## Ag2Ga10Sn (Fmmm)
DFT-r2SCAN results
L* value: 95
color coordinate a*: 0.00
color parameter b*: 0.00
C*ab: 0.00

## CsZrF5 (#123)
DFT-r2SCAN results
density of states effective mass for electrons: 14 mₑ
conduction band effective density of states Nc at 300 K: 1.4e+21 cm⁻³
splitting between the lowest and second-lowest conduction bands: 0.00 eV
hole effective mass: 6.5 mₑ
m*_DOS,h: 11 mₑ
effective valence band density of states (300 K): 9.4e+20 cm⁻³